Simulation summary

Within PBEsol ΔSCF on r²SCAN+rVV10 geometries, a surface Ti atom (bonded to 5 N, and to Ga of the adsorbate; 0.1 Å below the adsorbate-free surface's top heavy atom) beside intact adsorbed GaCl3 on bare TiN(100) (coverage 0.86 per nm²) (remark: its lab check passed, but had no case like this; partly dissociated, with a bond stretched by over 18%; at best metastable, as a reacted form is lower) is found to have a Ti 2p3/2 binding energy shift relative to the substrate peak of 0.09 eV. A surface Ti atom (bonded to 5 O, and to Cl of the adsorbate; 0.6 Å below the adsorbate-free surface's top heavy atom) beside reacted SiCl4 (split into Cl3Si (on O and Ti) and Cl (on Ti)) on bare anatase TiO2(101) (coverage 0.86 per nm²) was studied in PBEsol ΔSCF on r²SCAN+rVV10 geometries (remark: its lab check passed, but had no case like this; other products may be lower; less sure for a transition metal in a compound), where its Ti 2p3/2 binding energy shift relative to the substrate peak equals 0.14 eV.